Calculated properties

Formula & Case & Method & Remark & Initial-state O 1s core-level binding energy shift relative to the O average in the defect-free film [eV] & Initial-state chemical shift of the O 1s XPS binding energy from the same atom's defect-free value [eV] \\
\hline
amorphous In-Ga-Zn oxide (In:Ga:Zn = 2:3:1) & O atom (bonded to 3 Ga; 3.06 Å from the defect) at an O vacancy (charge 0; the missing O was bonded to 2 In and 2 Ga; nearest metals Ga at 1.6 Å, In at 2.0 Å, In at 2.2 Å, Ga at 2.2 Å and Zn at 3.5 Å) & r²SCAN & not checked against measurements; a learned potential made the glass; with the core hole its sign may differ & 0.62 & -0.16 \\
amorphous Ga-Zn-O with Ga:Zn = 1:5 & O atom (bonded to 1 Ga and 3 Zn; 2.83 Å from the defect) at an O vacancy holding one H (charge +1; as H on metal; the missing O was bonded to 1 Ga and 2 Zn; nearest metals Ga at 1.8 Å, Zn at 1.9 Å, Zn at 2.4 Å, Zn at 3.3 Å and Zn at 3.6 Å) & r²SCAN & not checked against measurements; a learned potential made the glass; without the cell's charged background, about 0.2 eV higher per unit of positive charge; with the core hole its sign may differ & 0.39 & 0.13 \\